Simulation summary

amorphous SiO2 with 4.1 OH per nm², etch step (*O)3SiF + CF4(g) → (*O)2SiF2 + *OCF3 (CF4 breaking the Si-O back bond), at the Si that starts bonded to F at 1.56, O at 1.61, O at 1.62 and O at 1.63 Å, whose 1.63 Å bond breaks, 1.45 nm² cell; rev-vdW-DF2//r²SCAN+rVV10 (remark: not checked against measurements; one patch of a glass that a learned potential made; one site of one small amorphous model; the surface is metastable, as it has a lower form); reactant adsorption energy (negative if bound): -0.52 eV; product energy minus the sum of the isolated reactant energies: -1.64 eV
otherwise H-covered Si(001)-2×1 with unrebonded SB steps, reaction C2H2(g) → C2H2* (addition to dangling bonds; one C atom bonds to each site) at two neighbouring atoms of a step's edge (bare Si and bare Si), 4.73 nm² cell; RPBE//r²SCAN+rVV10 (remark: not checked against measurements; one of the step's bonds has already formed); adsorption energy before reaction (negative if bound): -0.32 eV
H-terminated Si₀.₅Ge₀.₅(100)-(2×1) with one H per dimer atom, reaction Si-H* + GaMe3 → Si-GaMe2* + CH4 (ligand exchange on a hydrogen-ended surface), 1.22 nm² cell; r²SCAN+rVV10 (remark: not checked against measurements; one random arrangement of the alloy); adsorption energy before reaction (negative if bound): -0.49 eV; E_rxn (separated products vs. separated reactants): -0.95 eV; reaction energy ΔE, separated reactants → adsorbed products (before desorption): -1.13 eV; desorption energy E_des (gaseous product): 0.18 eV